{"compound": "CoAg", "space_group": "P-6m2", "system": "(11-20) surface, 6.8 Å film", "method": "GGA-PBE", "workfunction [eV]": 4.26}
{"compound": "ScSbSe2Te", "space_group": "R3m", "system": "sheet, 2 layers", "method": "SCAN", "remark": "doubtful", "workfunction [eV]": 6.36}
{"compound": "TiGeSi", "space_group": "C2/c", "system": "(001) surface, 4.4 Å film", "method": "GGA-PBE", "workfunction [eV]": 3.86}
{"compound": "ordered Zr0.8Ti0.2C", "space_group": "C2/m", "system": "(100) surface plane, d_slab = 14.2 Å", "method": "GGA-PBE", "workfunction [eV]": 3.44}
{"compound": "TiW", "space_group": "Cmmm", "system": "(010) surface plane, d_slab = 6.8 Å", "method": "GGA-PBE", "workfunction [eV]": 4.67}
{"compound": "tetragonal WSi2", "system": "(100) surface plane, d_slab = 6.5 Å", "method": "WC", "workfunction [eV]": 5.00, "measured": "WSi2 (I4/mmm): work function = 4.62 eV"}
{"compound": "L12 ScAl3", "system": "(111) surface plane, d_slab = 11.8 Å", "method": "GGA-PBE", "workfunction [eV]": 4.54}
{"compound": "PdNi2", "space_group": "P-3m1", "system": "(10-10) surface plane, d_slab = 11.4 Å", "method": "r²SCAN", "workfunction [eV]": 4.72}